GGA-PBEsol gives interstitial Au diffusion in zircon-type ZrSiO₄ (path: the lowest for long-range travel along one line, charge -1) (remark: a rival form or path lies close; not checked against measurements) a migration volume (positive if pressure raises the barrier) of 0.7 Å3, a dE_m/dε for in-plane biaxial strain, (001) plane (ε > 0 in tension) of -49 meV/%, a min. dE_m/dε over orientations (uniaxial stress ∥ [100], tensile ε > 0) of -43 meV/% and a largest (most positive) strain coefficient of the migration energy among orientations, under uniaxial tension along [100] of -3 meV/%. HSE06 hybrid DFT predicts that interstitial N diffusion in cubic ZnS (path: the lowest for long-range travel, charge -1) (remark: a rival form or path lies close; not checked against measurements) has a migration volume (positive if pressure raises the barrier) of 0.8 Å3, a strain derivative of the migration barrier for biaxial strain in the (001) plane (tensile positive), minimum over orientations of -77 meV/%, a biaxial strain sensitivity of the activation energy for migration, (001) plane, tension positive, signed maximum over orientations of 47 meV/%, a min. dE_m/dε over orientations (uniaxial stress ∥ [110], tensile ε > 0) of -50 meV/% and a largest (most positive) strain coefficient of the migration energy among orientations, under uniaxial tension along [110] of 46 meV/%.